Calculations on Ga$_{2}$GeBi [I-42d] with SevenNet-l3i5 (machine-learned potential) (remark: without LO-TO splitting) yield a highest optical phonon frequency at Γ of 228 cm^-1.
Calculations on La5Cu4Zn [P4/mmm] with PBEsol (remark: without LO-TO splitting) yield a highest optical phonon frequency at Γ of 126 cm^-1.
With PBEsol, we obtain for SrGeF$_{6}$ [R-3m] (remark: without LO-TO splitting) a highest optical phonon frequency at Γ of 633 cm^-1.
With PET-MAD-S 1.6 (machine-learned potential), we obtain for Y$_{5}$PdTe$_{4}$ [I4/m] (remark: without LO-TO splitting) a highest optical phonon frequency at Γ of 167 cm^-1.